compound, symmetry, case, theory, remark, formation energy [eV]
Ag4As3SbSr2, P-4m2, "neutral vacancy on the As sublattice (VAs) (8-fold site), 30-atom cell, from the pure elements", GGA-PBEsol, -, 0.38
CuGa2Mg6, P-62m, "neutral Ga on the Mg site (GaMg) (13-fold site), 27-atom cell, from the pure elements", vdW-DF2, doubtful: it includes the strain energy of another functional's geometry, 0.33
Cd5ZnS4Se2, P3m1, "neutral S vacancy (site 4 of 4), 36-atom cell, from the pure elements", HSE, doubtful: it includes the strain energy of another functional's geometry, 2.90
Sr3ScIn12, P4/mmm, "neutral Sr interstitial, 32-atom cell, from the pure elements", PET-OMat-S (machine-learned potential), -, 0.35
Ga3LaZn, I4mm, "neutral Ga on the Zn site (GaZn), 25-atom cell, from the pure elements", r²SCAN, -, 0.07
GeSi4Sn3, Cmm2, "neutral vacancy on the Sn sublattice (VSn) (next to 2 Si and 2 Sn), 32-atom cell, from the pure elements", HSE, doubtful: it includes the strain energy of another functional's geometry, 2.48
Hf3NbMn8, R3m, "neutral Mn vacancy (site 1 of 4), 36-atom cell, from the pure elements", MACE-MPA-0 (machine-learned potential), -, 2.68
Hf2TaIr, P4/mmm, "neutral Ir vacancy, 32-atom cell, from the pure elements", GGA-PBEsol, -, 2.27
GaRh6V, P4/mmm, "neutral vacancy on the Rh sublattice (v(Rh)) (next to 8 Rh and 4 V), 32-atom cell, from the pure elements", r²SCAN, -, 2.33
Cd3MgO6Zn2, R3, "neutral vacancy on the Cd sublattice (VCd), 24-atom cell, from the pure elements", LDA, doubtful: it includes the strain energy of another functional's geometry, 5.31
Mo4P6TaW, P1, "neutral P on the Mo site (PMo) (site 3 of 4), 36-atom cell, from the pure elements", GGA-PBEsol, -, 3.54
La2Pd4InAl3, C222, "neutral Al-on-La antisite, 30-atom cell, from the pure elements", GGA-PBEsol, doubtful, 2.59
Mo3S3SeTe2, Cm, "neutral Te-on-S antisite (site 2 of 2), 36-atom cell, from the pure elements", r2SCAN+D3(BJ), -, 1.41
Al3Ga3In2Sb8, P1, "neutral vacancy on the In sublattice (VIn) (site 1 of 2), 32-atom cell, from the pure elements", r2SCAN+D3(BJ)-ATM, doubtful, 2.53
Ga5Al3Se4S4, P3m1, "neutral S vacancy (site 2 of 4), 48-atom cell, from the pure elements", rVV10, -, 3.15
Bi2Cs2MgSr, P-4m2, "neutral interstitial Bi (Bi(i)), 24-atom cell, from the pure elements", r2SCAN+rVV10, -, 0.68
S3TeVW, P3m1, "neutral vacancy on the vanadium sublattice (v(V)) (6-fold site), 36-atom cell, from the pure elements", r2SCAN+D3(BJ), doubtful: it includes the strain energy of another functional's geometry, 5.47
Mg2Cd2HgTe5, C2, "neutral Mg vacancy, 30-atom cell, from the pure elements", HSE, doubtful: it includes the strain energy of another functional's geometry, 4.51
Cd3S4Se2Zn3, P-4m2, "neutral Cd on the Zn site (CdZn) (next to 2 S and 2 Se), 24-atom cell, from the pure elements", rev-vdW-DF2, doubtful: it includes the strain energy of another functional's geometry, 0.42
Ba2YZrO6, C2/m, "neutral Zr-on-Ba antisite, 30-atom cell, from the pure elements", r2SCAN+D3(BJ), doubtful: it includes the strain energy of another functional's geometry, -4.55
Mg5Pd4In4, P-1, "neutral Pd vacancy, 26-atom cell, from the pure elements", PET-OMAD-S (machine-learned potential), doubtful: it relaxed to a cell whose proportions differ from the given one's by over 8%, 1.37
MoTa3W3, Cm, "neutral vacancy on the Mo sublattice (VMo), 28-atom cell, from the pure elements", PET-OMAD-S (machine-learned potential), -, 3.79
MoNb3TaW3, R3m, "neutral Mo on the Nb site (MoNb) (next to 6 Nb and 2 W), 32-atom cell, from the pure elements", r²SCAN, -, -0.27
Ga7As3Sb4, Cm, "neutral Sb-on-Ga antisite (site 4 of 7), 42-atom cell, from the pure elements", optPBE-vdW, doubtful: it includes the strain energy of another functional's geometry, 1.89